When an O atom (bonded to 1 In and 3 Zn; to 2 In and 2 Zn without the defect; 3.06 Å from the defect) at an O vacancy holding one H (charge +1; as H on metal; the missing O was bonded to 1 In and 3 Zn; nearest metals Zn at 1.9 Å, Zn at 2.0 Å, Zn at 2.2 Å, In at 2.4 Å and Zn at 3.0 Å) in amorphous InZnO_x (In/Zn = 1/1) is calculated with DFT (r2SCAN) (remark: not checked against measurements; a learned potential made the glass; without the cell's charged background, about 0.2 eV higher per unit of positive charge; with the core hole its sign may differ), the ΔE_B(O 1s, initial state) with respect to the pristine-film O average is 0.27 eV and the initial-state O 1s core-level binding energy shift relative to the same atom in the defect-free structure is 0.31 eV.